| compound | space group | system | theory | remark | result |
|---|---|---|---|---|---|
| rhombohedral LaRuCo2 | R3m, rhombohedral | - | PBEsol+DMFT | - | long-time d-shell moment in the paramagnet (maximum over sites) 0.728 μB; largest instantaneous d-electron local moment 1.611 μB |
| monoclinic chromium tetraphosphide(001) slab | C2/c, monoclinic | thickness t = 7.9 Å | PBEsol+DMFT | - | long-time d-shell moment in the paramagnet (maximum over sites) 1.390 μB; largest instantaneous d-electron local moment 2.296 μB |
| hexagonal FePt2(10-10) slab | P-62m, hexagonal | thickness t = 12.7 Å | PBEsol+DMFT | - | long-time d-shell moment in the paramagnet (maximum over sites) 2.929 μB; largest instantaneous d-electron local moment 3.054 μB |
| Ca2MnPt4Ga3 | P-4m2 | - | PBEsol+DMFT | - | long-time d-shell moment in the paramagnet (maximum over sites) 3.784 μB; largest instantaneous d-electron local moment 3.888 μB |
| cubic PdAu7 | Fm-3m, cubic | - | PBEsol+DMFT | - | long-time d-shell moment in the paramagnet (maximum over sites) 0.013 μB; largest instantaneous d-electron local moment 0.585 μB |
| cubic Co3AuN | Pm-3m, cubic | point defect V_Au^0, 35-atom supercell | PBEsol+DMFT | - | long-time d-shell moment in the paramagnet (maximum over sites) 1.098 μB; largest instantaneous d-electron local moment 1.690 μB |
| cubic Sr2RuAlO6 | Fm-3m, cubic | point defect La_Sr, sublattice concentration 1/8 | PBEsol+DMFT | not the ground state | long-time d-shell moment in the paramagnet (maximum over sites) 2.102 μB; largest instantaneous d-electron local moment 2.457 μB |
| CaNi3Sb2 | C2/m | (100) surface, 7.1 Å film | PBEsol+DMFT | - | long-time d-shell moment in the paramagnet (maximum over sites) 0.180 μB; largest instantaneous d-electron local moment 0.982 μB; quasiparticle mass enhancement 1.569 |
| orthorhombic Fe3B4 | Immm, orthorhombic | point defect S_B (9-fold site), sublattice concentration 1/20 | PBEsol+DMFT | - | long-time d-shell moment in the paramagnet (maximum over sites) 1.093 μB; largest instantaneous d-electron local moment 1.959 μB |
| tetragonal V2CrCo(110) slab | P4/mmm, tetragonal | thickness t = 8.1 Å | PBEsol+DMFT | - | long-time d-shell moment in the paramagnet (maximum over sites) 0.892 μB; largest instantaneous d-electron local moment 2.285 μB; quasiparticle mass enhancement 1.616 |
| V4Ru8Ga3Si | Pmmm | - | PBEsol+DMFT | - | long-time d-shell moment in the paramagnet (maximum over sites) 0.219 μB; largest instantaneous d-electron local moment 1.796 μB; quasiparticle mass enhancement 1.248 |
| tetragonal vanadyl molybdate | P4/n, tetragonal | point defect Te_Mo, sublattice concentration 1/4 | PBEsol+DMFT | - | long-time d-shell moment in the paramagnet (maximum over sites) 0.326 μB; largest instantaneous d-electron local moment 1.531 μB |
| cubic Fe3Ge | Fm-3m, cubic | point defect Ga_Fe (next to 8 Fe), sublattice concentration 1/24 | PBEsol+DMFT | - | long-time d-shell moment in the paramagnet (maximum over sites) 2.422 μB; largest instantaneous d-electron local moment 2.660 μB |
| FeIr2Zn | P4/mmm | Ni substituting for Ir, 1 in 16 | PBEsol+DMFT | - | long-time d-shell moment in the paramagnet (maximum over sites) 1.377 μB; largest instantaneous d-electron local moment 2.181 μB |
| Fe5Pt4Ni7 | Pmmm | - | PBEsol+DMFT | - | long-time d-shell moment in the paramagnet (maximum over sites) 2.669 μB; largest instantaneous d-electron local moment 2.858 μB |
| rhombohedral Mn2Ni3Ge | R-3m, rhombohedral | - | PBEsol+DMFT | - | long-time d-shell moment in the paramagnet (maximum over sites) 3.739 μB; largest instantaneous d-electron local moment 3.857 μB |
| rhombohedral Ta2NbCo9 | R-3m, rhombohedral | - | PBEsol+DMFT | - | long-time d-shell moment in the paramagnet (maximum over sites) 0.240 μB; largest instantaneous d-electron local moment 1.728 μB; quasiparticle mass enhancement 1.499 |
| cubic CaCu3Si4O12 | Im-3, cubic | - | PBEsol+DMFT | - | long-time d-shell moment in the paramagnet (maximum over sites) 0.869 μB; largest instantaneous d-electron local moment 0.940 μB |
| cubic potassium hexachloromanganate(II) | Im-3m, cubic | - | PBEsol+DMFT | - | long-time d-shell moment in the paramagnet (maximum over sites) 4.871 μB; largest instantaneous d-electron local moment 4.884 μB |
| β-chromic arsenate | - | - | PBEsol+DMFT | - | long-time d-shell moment in the paramagnet (maximum over sites) 2.940 μB; largest instantaneous d-electron local moment 3.073 μB |
| monoclinic MnV2S6 | C2/m, monoclinic | - | PBEsol+DMFT | - | long-time d-shell moment in the paramagnet (maximum over sites) 1.582 μB; largest instantaneous d-electron local moment 2.343 μB; quasiparticle mass enhancement 2.127 |
| orthorhombic Mo3VS4Te4 | Imm2, orthorhombic | point defect Te_Mo^0 (3-fold site), 24-atom supercell | PBEsol+DMFT | - | long-time d-shell moment in the paramagnet (maximum over sites) 0.361 μB; largest instantaneous d-electron local moment 1.886 μB |
| Mn3Fe2Co | Cmm2 | (010) surface, 3.9 Å film | PBEsol+DMFT | doubtful: the result may owe much to the strain of another method's geometry | long-time d-shell moment in the paramagnet (maximum over sites) 3.319 μB; largest instantaneous d-electron local moment 3.535 μB |
| cubic ZrCo4Au | F-43m, cubic | point defect Pt_Co, sublattice concentration 1/16 | PBEsol+DMFT | - | long-time d-shell moment in the paramagnet (maximum over sites) 0.728 μB; largest instantaneous d-electron local moment 1.574 μB |